According to Boltzmann equation in PET-OMAD, on a structure that the potential relaxed and DFT didn't, Ba₂As₃P₄Br (#11) (temperature: 300) has a ratio of coherences' conductivity κC to total lattice thermal conductivity at 300 K (Boltzmann equation, machine-learned force field) of 24 %, a four-phonon scattering rate normalized to the total rate for heat-carrying phonons at 300 K (BTE with MLP force constants) of 17 % and a phonon mean free path at which the normalized cumulative κL reaches 0.5 (BTE with an MLFF, T = 300 K) of 6.2 nm.
At the r2SCAN+D3 level, NaNH₂ (#59) shows a theoretical band gap of 2.41 eV.